First-principles data

rev-vdW-DF2 gives PtMoSe4 (P3m1) (remark: doubtful) an electronic density of states near the Fermi level (within about 0.2 eV) of 0.232 states/eV per atom.

PBEsol+D3 predicts that Sn2S2SeTe (P3m1) (P3m1 order with 10% unlike pairs) has an electronic density of states near the Fermi level (within about 0.4 eV) of 0.254 states/eV per atom.